Relaxed structures from a DFT study of B on Si's site next to C on N's site in Si2N2O (Cmc21)

They can include metastable forms and reference structures, such as a clean host or a free molecule. Learned potentials proposed many of the starting structures, and made any amorphous part.

A periodic cell (BCN63O32Si63, charge -1, net moment 1 μB), relaxed in DD-r2SCAN (31.1% exact exchange):
160
Lattice="-4.4162 -8.2106 -9.6588 4.4162 8.2106 -9.6588 13.2486 2.7369 0" pbc="T T T"
N 1.941 -0.683 -17.662
N 6.349 2.068 -17.653
N 11.313 2.06 -17.667
O 13.256 3.867 -17.163
O 8.831 1.146 -17.13
Si 1.566 0.816 -16.907
Si 7.266 0.831 -16.898
Si 10.399 0.836 -16.892
Si 11.691 3.557 -16.906
N 11.318 3.416 -15.261
N 2.476 -2.062 -15.238
N 1.934 0.666 -15.247
N 6.881 0.681 -15.238
N 10.775 0.699 -15.235
N 2.468 3.406 -15.239
N 6.352 3.414 -15.236
O -0.008 -1.145 -14.74
O 8.836 -1.117 -14.723
O 4.397 1.61 -14.687
O 8.846 4.332 -14.704
Si 1.546 -0.828 -14.482
Si 7.271 -0.816 -14.486
Si 10.402 -0.794 -14.483
Si 2.822 1.905 -14.47
Si 5.967 1.917 -14.479
Si 7.285 4.642 -14.48
Si 11.686 1.95 -14.449
Si 10.428 4.624 -14.439
N 2.484 -3.413 -12.823
N 6.361 -3.414 -12.83
N 1.912 -0.68 -12.82
N 6.9 -0.675 -12.823
N 10.782 -0.64 -12.826
N 2.394 2.048 -12.82
N 6.351 2.058 -12.819
N 11.301 2.143 -12.815
N 10.841 4.724 -12.805
N 6.871 4.793 -12.824
N 15.175 7.534 -12.828
O 13.122 3.807 -12.356
O 0 -4.337 -12.307
O 4.418 -1.6 -12.343
O 8.833 1.137 -12.289
O 4.385 3.828 -12.318
O 8.864 6.545 -12.336
Si -1.571 -4.626 -12.076
Si 1.564 -4.648 -12.074
Si 2.852 -1.899 -12.081
Si 5.978 -1.912 -12.082
Si 1.413 0.814 -12.079
Si 7.276 0.826 -12.066
Si 10.424 0.894 -12.08
Si 2.813 3.537 -12.077
B 11.682 3.538 -12.134
Si 5.957 3.555 -12.072
Si 10.443 6.213 -12.085
Si 7.299 6.285 -12.078
C 11.374 3.416 -10.545
N -1.947 -4.796 -10.414
N 1.935 -4.782 -10.409
N 6.906 -4.795 -10.418
N 6.34 -2.059 -10.415
N 2.529 -2.047 -10.408
N 1.865 0.678 -10.409
N 6.876 0.676 -10.406
N 10.769 0.669 -10.412
N 2.456 3.413 -10.409
N 6.324 3.415 -10.405
N 6.907 6.149 -10.415
N 10.737 6.19 -10.397
N 11.319 8.908 -10.407
N 15.184 8.89 -10.417
O 0.002 -6.596 -9.901
O 4.424 -3.897 -9.888
O 8.818 -1.14 -9.898
O 4.384 1.589 -9.899
O 8.824 4.328 -9.89
O 4.422 7.071 -9.907
O 13.236 7.092 -9.892
O 0.045 -1.277 -9.826
Si -1.564 -6.291 -9.663
Si 1.565 -6.284 -9.66
Si 2.865 -3.555 -9.659
Si 5.986 -3.563 -9.661
Si 1.577 -0.838 -9.65
Si 7.256 -0.823 -9.656
Si 10.383 -0.82 -9.667
Si 2.813 1.904 -9.67
Si 5.95 1.909 -9.657
Si 11.738 1.878 -9.676
Si 7.266 4.644 -9.66
Si 10.4 4.663 -9.683
Si 5.987 7.384 -9.666
Si 11.669 7.401 -9.659
Si 14.8 7.395 -9.657
Si 16.106 10.123 -9.666
N -1.93 -6.156 -7.998
N 2.48 -3.41 -7.996
N 6.367 -3.414 -8.004
N 1.968 -0.668 -7.99
N 6.893 -0.682 -7.991
N 10.755 -0.688 -7.998
N 11.327 2.039 -7.997
N 2.466 2.067 -7.998
N 6.337 2.053 -7.994
N 6.89 4.793 -7.995
N 10.768 4.8 -7.998
N 11.308 7.544 -7.991
N 15.18 7.544 -7.995
O -0.005 -4.334 -7.472
O 4.427 -1.616 -7.479
O 8.828 1.138 -7.473
O 4.41 3.873 -7.479
O 13.247 3.859 -7.486
O 8.832 6.608 -7.472
Si 10.398 0.82 -7.251
Si 11.677 3.549 -7.264
Si -1.571 -4.654 -7.242
Si 1.561 -4.644 -7.24
Si 2.865 -1.915 -7.237
Si 5.989 -1.929 -7.228
Si 1.563 0.823 -7.243
Si 7.264 0.818 -7.24
Si 2.843 3.566 -7.246
Si 5.974 3.557 -7.243
Si 7.268 6.293 -7.242
Si 10.4 6.295 -7.246
N 2.489 -2.064 -5.576
N 6.354 -2.074 -5.569
N 1.935 0.682 -5.578
N 6.885 0.671 -5.577
N 10.775 0.672 -5.585
N 2.471 3.426 -5.582
N 6.355 3.411 -5.58
N 11.314 3.411 -5.59
N 10.775 6.153 -5.58
O 0.01 -1.136 -5.052
O 8.828 -1.125 -5.082
O 4.409 1.612 -5.066
O 8.835 4.34 -5.068
Si 1.577 -0.824 -4.825
Si 7.262 -0.835 -4.822
Si 10.389 -0.825 -4.833
Si 2.845 1.928 -4.83
Si 5.976 1.912 -4.827
Si 11.689 1.911 -4.837
Si 10.402 4.65 -4.836
Si 7.27 4.652 -4.828
N 1.971 -0.673 -3.166
N 6.9 -0.693 -3.159
N 2.472 2.078 -3.168
N 6.348 2.058 -3.164
N 11.308 2.059 -3.173
O 8.826 1.14 -2.656
O 13.257 3.855 -2.662
Si 1.576 0.824 -2.419
Si 7.261 0.811 -2.416
Si 10.389 0.823 -2.421
Si 11.69 3.556 -2.422
N 1.942 0.677 -0.754

A periodic cell (BCN63O32Si63, charge -2), relaxed in DD-r2SCAN (31.1% exact exchange):
160
Lattice="-4.4162 -8.2106 -9.6588 4.4162 8.2106 -9.6588 13.2486 2.7369 0" pbc="T T T"
N 1.946 -0.681 -17.66
N 6.357 2.066 -17.653
N 11.312 2.061 -17.673
O 13.258 3.871 -17.187
O 8.84 1.14 -17.133
Si 1.564 0.82 -16.909
Si 7.278 0.827 -16.899
Si 10.414 0.831 -16.884
Si 11.693 3.556 -16.904
N 1.947 0.681 -15.252
N 11.332 3.419 -15.272
N 2.504 -2.049 -15.233
N 6.881 0.68 -15.241
N 10.796 0.679 -15.244
N 2.477 3.414 -15.237
N 6.367 3.414 -15.234
O 0.019 -1.133 -14.903
O 8.823 -1.122 -14.733
O 4.408 1.62 -14.702
O 8.861 4.334 -14.69
Si 1.533 -0.818 -14.506
Si 7.262 -0.821 -14.49
Si 10.394 -0.791 -14.474
Si 2.834 1.912 -14.471
Si 5.977 1.917 -14.478
Si 7.304 4.64 -14.474
Si 11.721 1.942 -14.423
Si 10.453 4.594 -14.401
N 2.457 -3.404 -12.827
N 6.344 -3.412 -12.833
N 1.863 -0.661 -12.83
N 6.854 -0.68 -12.835
N 10.732 -0.686 -12.813
N 2.426 2.051 -12.82
N 6.346 2.056 -12.815
N 10.837 4.748 -12.764
N 6.887 4.794 -12.819
N 15.187 7.541 -12.836
C 11.421 2.152 -12.735
O -0.016 -4.353 -12.307
O 4.378 -1.602 -12.326
O 8.809 1.07 -12.286
O 4.401 3.849 -12.304
O 8.86 6.586 -12.318
O 13.142 3.979 -12.216
Si -1.593 -4.631 -12.076
Si 1.547 -4.645 -12.075
Si 2.802 -1.884 -12.084
Si 5.944 -1.912 -12.083
Si 1.408 0.848 -12.063
Si 7.264 0.809 -12.065
Si 10.433 0.901 -12.079
Si 2.828 3.543 -12.079
Si 5.973 3.556 -12.067
B 11.71 3.553 -12.053
Si 10.441 6.233 -12.079
Si 7.301 6.288 -12.072
N 11.368 3.456 -10.472
N -1.952 -4.793 -10.408
N 1.926 -4.786 -10.411
N 6.891 -4.794 -10.422
N 2.473 -2.05 -10.412
N 6.323 -2.059 -10.419
N 1.91 0.674 -10.408
N 6.867 0.662 -10.401
N 10.71 0.681 -10.375
N 2.464 3.414 -10.413
N 6.351 3.413 -10.402
N 6.908 6.147 -10.409
N 10.754 6.179 -10.397
N 11.317 8.906 -10.408
N 15.196 8.89 -10.423
O -0.001 -6.6 -9.894
O 4.407 -3.88 -9.895
O -0.007 -1.182 -9.859
O 8.808 -1.176 -9.869
O 4.4 1.611 -9.893
O 8.85 4.34 -9.889
O 4.423 7.081 -9.91
O 13.246 7.105 -9.896
Si -1.567 -6.286 -9.662
Si 1.564 -6.287 -9.658
Si 5.972 -3.56 -9.66
Si 2.844 -3.548 -9.665
Si 1.537 -0.821 -9.655
Si 10.373 -0.81 -9.659
Si 2.827 1.906 -9.668
Si 5.967 1.911 -9.654
Si 11.67 1.956 -9.746
Si 7.294 4.645 -9.657
Si 10.446 4.631 -9.712
Si 5.99 7.384 -9.662
Si 11.676 7.395 -9.663
Si 14.81 7.396 -9.66
Si 16.105 10.128 -9.666
Si 7.25 -0.835 -9.649
N -1.928 -6.154 -7.996
N 2.476 -3.411 -7.997
N 6.361 -3.415 -8.008
N 1.947 -0.677 -7.991
N 6.88 -0.687 -7.982
N 10.758 -0.688 -7.989
N 2.476 2.062 -7.995
N 6.346 2.054 -7.99
N 11.304 2.072 -8.034
N 6.9 4.793 -7.993
N 10.778 4.8 -8.016
N 11.316 7.543 -7.995
N 15.189 7.54 -8.002
O 0.001 -4.34 -7.466
O 4.422 -1.618 -7.467
O 8.827 1.129 -7.473
O 4.414 3.869 -7.475
O 13.255 3.869 -7.466
O 8.838 6.611 -7.49
Si 10.406 0.835 -7.274
Si 11.682 3.556 -7.275
Si 10.404 6.289 -7.265
Si -1.568 -4.652 -7.242
Si 1.567 -4.648 -7.236
Si 2.857 -1.916 -7.238
Si 5.986 -1.939 -7.211
Si 1.568 0.821 -7.241
Si 7.264 0.812 -7.238
Si 2.844 3.565 -7.239
Si 5.979 3.559 -7.243
Si 7.277 6.296 -7.241
N 2.489 -2.07 -5.574
N 6.359 -2.085 -5.553
N 1.947 0.672 -5.577
N 6.885 0.671 -5.575
N 10.782 0.683 -5.6
N 2.461 3.416 -5.58
N 6.356 3.416 -5.58
N 11.314 3.416 -5.597
N 10.766 6.15 -5.593
O 0.01 -1.131 -5.057
O 8.833 -1.112 -5.078
O 4.412 1.616 -5.064
O 8.831 4.327 -5.058
Si 1.578 -0.829 -4.824
Si 7.262 -0.838 -4.818
Si 10.396 -0.814 -4.842
Si 2.845 1.926 -4.826
Si 5.979 1.915 -4.827
Si 11.689 1.919 -4.844
Si 7.267 4.659 -4.826
Si 10.397 4.65 -4.844
N 1.955 -0.683 -3.161
N 6.9 -0.675 -3.158
N 2.477 2.058 -3.163
N 6.354 2.066 -3.165
N 11.308 2.065 -3.18
O 13.25 3.86 -2.656
O 8.832 1.147 -2.65
Si 1.57 0.819 -2.416
Si 7.265 0.82 -2.415
Si 10.396 0.825 -2.424
Si 11.681 3.563 -2.424
N 1.942 0.676 -0.753

A periodic cell (BCN63O32Si63), relaxed in r2SCAN:
160
Lattice="-4.4423 -8.2515 -9.7119 4.4423 8.2515 -9.7119 13.327 2.7505 0" pbc="T T T"
N 11.383 2.062 -17.773
N 1.957 -0.698 -17.745
N 6.357 2.075 -17.749
O 13.329 3.888 -17.276
O 8.864 1.171 -17.237
Si 1.566 0.809 -16.996
Si 7.289 0.844 -16.989
Si 10.439 0.836 -17.007
Si 11.757 3.574 -17.027
N 11.362 3.445 -15.369
N 2.468 -2.048 -15.295
N 1.875 0.665 -15.307
N 6.879 0.682 -15.323
N 10.799 0.694 -15.337
N 2.47 3.413 -15.307
N 6.318 3.418 -15.304
O -0.068 -1.164 -14.769
O 8.873 -1.133 -14.805
O 8.844 4.312 -14.836
O 4.348 1.578 -14.656
Si 7.294 -0.824 -14.57
Si 10.449 -0.813 -14.574
Si 11.687 1.957 -14.579
Si 7.275 4.644 -14.553
Si 10.419 4.653 -14.594
Si 1.499 -0.829 -14.522
Si 2.752 1.9 -14.502
Si 5.941 1.907 -14.537
N 2.485 -3.409 -12.881
N 6.363 -3.433 -12.903
N 6.912 -0.687 -12.9
N 10.846 -0.656 -12.907
N 2.205 2.057 -12.851
N 6.378 2.061 -12.882
N 11.225 2.169 -12.943
N 10.781 4.722 -12.911
N 6.888 4.808 -12.884
N 15.265 7.579 -12.903
N 1.776 -0.663 -12.809
O -0.001 -4.342 -12.383
O 4.397 -1.556 -12.431
O 8.861 1.121 -12.364
O 4.379 3.764 -12.358
O 8.898 6.601 -12.443
B 11.23 3.477 -12.273
Si 5.967 -1.918 -12.156
Si 10.443 0.844 -12.154
Si 10.475 6.282 -12.173
Si -1.573 -4.662 -12.139
Si 1.57 -4.665 -12.135
Si 2.828 -1.887 -12.121
Si 7.29 0.814 -12.135
Si 2.778 3.54 -12.122
Si 5.982 3.557 -12.118
Si 7.328 6.312 -12.143
Si 1.335 0.82 -11.939
O 13.04 3.935 -11.579
C 11.723 3.482 -10.765
N -1.953 -4.817 -10.468
N 1.932 -4.803 -10.46
N 6.974 -4.821 -10.477
N 6.353 -2.069 -10.479
N 6.927 0.674 -10.461
N 10.85 0.691 -10.488
N 6.44 3.439 -10.459
N 7.028 6.173 -10.451
N 10.829 6.247 -10.495
N 15.285 8.93 -10.477
N 11.386 8.968 -10.476
N 2.586 -2.076 -10.431
N 2.001 0.639 -10.372
N 2.46 3.413 -10.441
O -0.009 -6.651 -9.968
O 8.877 -1.146 -9.98
O 4.462 1.644 -9.96
O 9.027 4.281 -9.999
O 4.474 7.061 -9.966
O 13.321 7.132 -9.959
O 4.46 -3.976 -9.943
O 0.111 -1.309 -9.89
Si 11.885 1.877 -9.784
Si 10.611 4.715 -9.778
Si -1.58 -6.329 -9.709
Si 1.559 -6.314 -9.715
Si 2.899 -3.601 -9.694
Si 6.023 -3.592 -9.725
Si 7.301 -0.836 -9.719
Si 10.45 -0.821 -9.722
Si 2.893 1.924 -9.674
Si 6.035 1.935 -9.704
Si 7.436 4.649 -9.715
Si 6.049 7.397 -9.712
Si 14.893 7.431 -9.703
Si 11.754 7.468 -9.723
Si 16.227 10.163 -9.728
Si 1.655 -0.874 -9.639
N 6.404 -3.426 -8.06
N 11.405 2.083 -8.113
N 10.906 4.847 -8.082
N -1.944 -6.195 -8.029
N 2.51 -3.447 -8.017
N 1.988 -0.695 -7.976
N 6.957 -0.684 -8.038
N 10.82 -0.685 -8.047
N 2.546 2.071 -7.999
N 6.394 2.072 -8.031
N 7.019 4.804 -8.036
N 11.378 7.592 -8.05
N 15.266 7.571 -8.032
O -0.022 -4.334 -7.524
O 4.459 -1.615 -7.521
O 8.898 1.175 -7.544
O 4.466 3.945 -7.531
O 13.364 3.888 -7.539
O 8.901 6.652 -7.505
Si -1.589 -4.683 -7.271
Si 1.546 -4.672 -7.274
Si 6.031 -1.929 -7.287
Si 1.607 0.826 -7.259
Si 7.329 0.831 -7.287
Si 10.475 0.846 -7.321
Si 2.895 3.598 -7.271
Si 6.039 3.591 -7.289
Si 11.784 3.577 -7.317
Si 7.329 6.327 -7.262
Si 10.48 6.332 -7.301
Si 2.896 -1.948 -7.244
N 2.503 -2.083 -5.581
N 6.374 -2.076 -5.606
N 1.949 0.686 -5.583
N 6.944 0.687 -5.616
N 10.844 0.684 -5.64
N 2.506 3.448 -5.601
N 6.388 3.445 -5.608
N 11.378 3.429 -5.645
N 10.842 6.174 -5.627
O 0.006 -1.149 -5.099
O 8.879 -1.142 -5.125
O 4.445 1.606 -5.102
O 8.874 4.366 -5.11
Si 7.307 -0.828 -4.868
Si 10.449 -0.817 -4.868
Si 6.017 1.933 -4.861
Si 11.758 1.926 -4.872
Si 10.453 4.67 -4.874
Si 1.578 -0.83 -4.839
Si 2.876 1.935 -4.844
Si 7.304 4.69 -4.841
N 1.949 -0.689 -3.164
N 6.945 -0.7 -3.196
N 2.5 2.076 -3.173
N 6.389 2.076 -3.187
N 11.379 2.076 -3.199
O 8.883 1.153 -2.683
O 13.33 3.909 -2.697
Si 1.573 0.827 -2.422
Si 7.31 0.824 -2.44
Si 10.457 0.834 -2.435
Si 11.757 3.586 -2.444
N 1.94 0.674 -0.748

A periodic cell (BCN63O32Si63, charge -1, net moment 1 μB), relaxed in r2SCAN:
160
Lattice="-4.4423 -8.2515 -9.7119 4.4423 8.2515 -9.7119 13.327 2.7505 0" pbc="T T T"
N 1.945 -0.688 -17.755
N 11.388 2.069 -17.76
N 6.379 2.075 -17.747
O 13.334 3.904 -17.266
O 8.883 1.169 -17.234
Si 1.573 0.822 -16.999
Si 7.311 0.836 -16.99
Si 10.459 0.842 -16.984
Si 11.762 3.576 -16.997
N 2.498 -2.07 -15.318
N 1.937 0.671 -15.327
N 6.929 0.686 -15.318
N 10.831 0.704 -15.316
N 2.491 3.425 -15.319
N 6.381 3.433 -15.317
N 11.393 3.435 -15.341
O -0.008 -1.168 -14.829
O 8.888 -1.141 -14.813
O 4.422 1.6 -14.776
O 8.898 4.336 -14.794
Si 1.553 -0.834 -14.561
Si 7.316 -0.823 -14.565
Si 10.462 -0.8 -14.562
Si 6 1.924 -14.557
Si 7.329 4.664 -14.558
Si 2.839 1.913 -14.548
Si 11.756 1.958 -14.527
Si 10.488 4.646 -14.517
N 2.507 -3.432 -12.89
N 6.39 -3.433 -12.898
N 1.915 -0.685 -12.887
N 6.948 -0.68 -12.89
N 10.839 -0.645 -12.894
N 2.413 2.056 -12.887
N 6.381 2.066 -12.887
N 11.375 2.153 -12.882
N 10.897 4.744 -12.872
N 6.919 4.815 -12.891
N 15.256 7.569 -12.896
O 0.001 -4.34 -12.384
O 4.444 -1.589 -12.418
O 8.886 1.16 -12.365
O 13.198 3.844 -12.424
O 4.411 3.863 -12.394
O 8.916 6.595 -12.411
B 11.749 3.557 -12.194
Si 10.503 6.246 -12.15
Si 1.572 -4.669 -12.139
Si -1.578 -4.647 -12.142
Si 2.871 -1.907 -12.146
Si 6.011 -1.92 -12.147
Si 1.419 0.82 -12.142
Si 7.321 0.832 -12.131
Si 10.485 0.901 -12.146
Si 2.831 3.556 -12.142
Si 5.991 3.574 -12.137
Si 7.344 6.318 -12.143
C 11.444 3.433 -10.603
N -1.95 -4.817 -10.468
N 1.939 -4.805 -10.463
N 6.954 -4.817 -10.472
N 2.551 -2.055 -10.461
N 6.37 -2.067 -10.469
N 1.871 0.683 -10.462
N 6.925 0.682 -10.46
N 10.826 0.675 -10.466
N 2.478 3.431 -10.463
N 6.355 3.434 -10.459
N 6.955 6.182 -10.469
N 10.795 6.221 -10.451
N 15.267 8.936 -10.471
N 11.393 8.954 -10.461
O 0.001 -6.647 -9.965
O 4.45 -3.934 -9.952
O 8.871 -1.163 -9.961
O 4.411 1.58 -9.962
O 8.877 4.333 -9.954
O 4.448 7.089 -9.969
O 13.315 7.11 -9.955
O 0.045 -1.298 -9.891
Si -1.571 -6.324 -9.715
Si 1.573 -6.317 -9.712
Si 2.884 -3.575 -9.711
Si 6.019 -3.582 -9.713
Si 1.584 -0.843 -9.702
Si 7.301 -0.829 -9.708
Si 10.443 -0.825 -9.719
Si 2.832 1.911 -9.722
Si 5.985 1.917 -9.709
Si 11.809 1.89 -9.731
Si 7.311 4.666 -9.712
Si 10.462 4.681 -9.737
Si 6.021 7.419 -9.718
Si 11.74 7.436 -9.711
Si 14.886 7.43 -9.709
Si 16.203 10.172 -9.717
N -1.934 -6.189 -8.038
N 2.502 -3.43 -8.037
N 6.396 -3.433 -8.045
N 1.97 -0.674 -8.03
N 6.942 -0.688 -8.031
N 10.811 -0.693 -8.038
N 11.404 2.048 -8.038
N 2.489 2.075 -8.039
N 6.368 2.061 -8.035
N 6.939 4.815 -8.036
N 10.824 4.821 -8.04
N 11.383 7.578 -8.032
N 15.262 7.579 -8.036
O -0.005 -4.338 -7.522
O 4.453 -1.605 -7.529
O 8.881 1.161 -7.523
O 4.437 3.91 -7.529
O 13.326 3.898 -7.535
O 8.885 6.658 -7.521
Si -1.578 -4.676 -7.281
Si 1.568 -4.666 -7.279
Si 2.883 -1.923 -7.276
Si 6.022 -1.936 -7.267
Si 1.571 0.829 -7.282
Si 7.309 0.824 -7.279
Si 10.459 0.827 -7.29
Si 2.862 3.585 -7.285
Si 6.008 3.577 -7.282
Si 11.749 3.568 -7.303
Si 7.313 6.326 -7.28
Si 10.46 6.327 -7.285
N 2.512 -2.072 -5.603
N 6.384 -2.082 -5.597
N 1.939 0.687 -5.605
N 6.935 0.676 -5.605
N 10.831 0.678 -5.612
N 2.494 3.445 -5.61
N 6.385 3.431 -5.608
N 11.388 3.429 -5.618
N 10.832 6.185 -5.608
O 0.01 -1.16 -5.088
O 8.881 -1.149 -5.119
O 4.436 1.602 -5.103
O 8.888 4.344 -5.104
Si 1.585 -0.83 -4.85
Si 10.449 -0.83 -4.859
Si 2.864 1.936 -4.855
Si 6.01 1.919 -4.853
Si 11.76 1.919 -4.862
Si 7.315 4.673 -4.853
Si 10.462 4.671 -4.862
Si 7.307 -0.841 -4.848
N 1.975 -0.678 -3.181
N 6.949 -0.698 -3.174
N 2.494 2.086 -3.182
N 6.378 2.066 -3.179
N 11.383 2.067 -3.187
O 8.878 1.163 -2.678
O 13.335 3.893 -2.685
Si 1.584 0.83 -2.431
Si 7.306 0.816 -2.428
Si 10.449 0.829 -2.432
Si 11.761 3.576 -2.434
N 1.946 0.683 -0.755

A periodic cell (BCN63O32Si63, charge -2), relaxed in r2SCAN:
160
Lattice="-4.4423 -8.2515 -9.7119 4.4423 8.2515 -9.7119 13.327 2.7505 0" pbc="T T T"
N 1.951 -0.686 -17.754
N 11.386 2.07 -17.766
N 6.387 2.074 -17.747
O 13.336 3.907 -17.29
O 8.892 1.162 -17.236
Si 1.571 0.826 -17
Si 7.322 0.832 -16.991
Si 10.473 0.836 -16.975
Si 11.764 3.575 -16.995
N 11.408 3.439 -15.351
N 2.526 -2.057 -15.314
N 1.949 0.686 -15.333
N 6.929 0.685 -15.322
N 10.852 0.685 -15.324
N 2.499 3.433 -15.318
N 6.397 3.433 -15.315
O 0.018 -1.156 -14.989
O 8.876 -1.145 -14.823
O 4.433 1.61 -14.791
O 8.913 4.338 -14.782
Si 1.539 -0.825 -14.584
Si 7.307 -0.827 -14.568
Si 10.454 -0.797 -14.552
Si 6.01 1.925 -14.556
Si 7.349 4.661 -14.553
Si 2.851 1.92 -14.55
Si 11.792 1.951 -14.498
Si 10.513 4.616 -14.48
N 2.48 -3.423 -12.894
N 6.375 -3.431 -12.9
N 1.869 -0.667 -12.897
N 6.903 -0.685 -12.902
N 10.788 -0.69 -12.88
N 2.447 2.059 -12.887
N 6.375 2.063 -12.882
N 6.935 4.815 -12.887
N 15.269 7.577 -12.903
C 11.497 2.162 -12.801
N 10.893 4.767 -12.831
O -0.016 -4.356 -12.383
O 4.406 -1.593 -12.402
O 8.862 1.097 -12.364
O 4.427 3.886 -12.381
O 8.912 6.636 -12.394
O 13.218 4.013 -12.291
Si -1.601 -4.651 -12.141
Si 1.554 -4.666 -12.14
Si 2.821 -1.892 -12.149
Si 5.978 -1.92 -12.147
Si 7.31 0.815 -12.13
Si 1.414 0.854 -12.129
Si 10.495 0.909 -12.145
Si 2.846 3.562 -12.144
Si 6.006 3.575 -12.132
B 11.78 3.567 -12.118
Si 7.346 6.321 -12.137
Si 10.501 6.264 -12.145
N -1.956 -4.814 -10.462
N 1.93 -4.808 -10.465
N 6.939 -4.816 -10.475
N 2.495 -2.058 -10.466
N 6.353 -2.067 -10.472
N 1.914 0.678 -10.462
N 6.916 0.668 -10.455
N 2.486 3.433 -10.467
N 6.382 3.433 -10.456
N 11.443 3.474 -10.528
N 6.956 6.18 -10.464
N 10.811 6.21 -10.452
N 15.278 8.936 -10.477
N 11.391 8.952 -10.462
N 10.766 0.687 -10.429
O -0.001 -6.65 -9.957
O 4.433 -3.917 -9.958
O 4.427 1.602 -9.957
O 8.902 4.344 -9.952
O 4.449 7.099 -9.972
O 13.324 7.122 -9.959
O -0.007 -1.206 -9.921
O 8.861 -1.198 -9.933
Si 11.741 1.963 -9.797
Si 10.507 4.651 -9.765
Si -1.575 -6.318 -9.714
Si 1.571 -6.321 -9.71
Si 2.863 -3.568 -9.717
Si 6.006 -3.579 -9.712
Si 1.544 -0.827 -9.707
Si 7.296 -0.84 -9.701
Si 10.433 -0.815 -9.711
Si 2.845 1.913 -9.72
Si 6.001 1.919 -9.707
Si 7.339 4.666 -9.71
Si 6.024 7.419 -9.714
Si 11.747 7.429 -9.715
Si 14.896 7.43 -9.712
Si 16.202 10.177 -9.717
N 11.38 2.08 -8.074
N 10.834 4.822 -8.057
N -1.933 -6.186 -8.037
N 2.498 -3.43 -8.038
N 6.39 -3.434 -8.048
N 1.95 -0.683 -8.031
N 6.929 -0.692 -8.023
N 10.814 -0.693 -8.029
N 2.499 2.07 -8.036
N 6.376 2.063 -8.031
N 6.949 4.816 -8.034
N 11.39 7.578 -8.036
N 15.271 7.575 -8.042
O 0.001 -4.344 -7.516
O 4.448 -1.607 -7.517
O 8.879 1.152 -7.523
O 4.44 3.907 -7.525
O 13.333 3.908 -7.516
O 8.89 6.662 -7.54
Si -1.576 -4.673 -7.28
Si 1.575 -4.67 -7.275
Si 2.875 -1.924 -7.277
Si 1.575 0.827 -7.28
Si 7.309 0.818 -7.277
Si 10.466 0.841 -7.312
Si 2.863 3.584 -7.278
Si 6.013 3.579 -7.282
Si 11.753 3.575 -7.313
Si 7.322 6.329 -7.28
Si 10.464 6.322 -7.303
Si 6.019 -1.946 -7.25
N 2.511 -2.078 -5.602
N 6.388 -2.092 -5.581
N 1.951 0.677 -5.605
N 6.934 0.677 -5.603
N 10.837 0.689 -5.627
N 2.484 3.435 -5.608
N 6.386 3.435 -5.608
N 11.389 3.435 -5.624
N 10.822 6.182 -5.62
O 0.01 -1.155 -5.094
O 8.885 -1.136 -5.115
O 4.439 1.606 -5.101
O 8.883 4.331 -5.095
Si 10.455 -0.82 -4.867
Si 2.864 1.933 -4.851
Si 6.013 1.923 -4.853
Si 11.76 1.927 -4.869
Si 7.312 4.681 -4.851
Si 10.457 4.672 -4.869
Si 1.586 -0.835 -4.849
Si 7.306 -0.844 -4.843
N 1.959 -0.688 -3.176
N 6.949 -0.681 -3.173
N 2.499 2.067 -3.177
N 6.384 2.075 -3.18
N 11.383 2.073 -3.194
O 8.884 1.171 -2.672
O 13.328 3.896 -2.679
Si 1.578 0.825 -2.428
Si 7.31 0.826 -2.428
Si 10.455 0.831 -2.435
Si 11.752 3.583 -2.436
N 1.946 0.682 -0.754
